Computed values

crystal, method, remark, activation barrier from the adsorbed reactant [eV], energy of the transition state relative to the gas-phase reactant [eV]
CpH(ads) → Cp(ads) + H(ads) on Ru(10-15), r2SCAN+rVV10//rev-vdW-DF2, the same calculation in rev-vdW-DF2 missed its lab check, 0.48, -2.70